| Compound | Symmetry | Case | Method | Maximum local spin moment [μB] |
|---|---|---|---|---|
| MgVF6 | C2/m | +2% biaxial strain in the (100) plane | HISS | 0.833 |